Re4 cluster on Ag(111) (most favorable stacked or standing-up configuration) was studied in r2SCAN+rVV10, where its shortest Re-Re distance within the cluster equals 2.26 Å, its shortest distance to a surface Ag atom equals 2.75 Å, its net Bader charge on the cluster equals 0.46 e, its net Hirshfeld spin moment on the cluster equals 0.7 μB and its adhesion energy against the free cluster frozen in this shape (positive if bound) equals 6.10 eV.

Within r²SCAN, an extra Ti atom in amorphous AlN (charge +3, Fermi level at mid-gap, mean over cells' lowest sites) (remark: not checked against measurements; a learned potential made the glass; charge or spin leaves the guest in some cells) is found to have a solution energy (against bulk Ti) of 1.12 eV and a solution energy (against a free Ti atom) of -3.52 eV.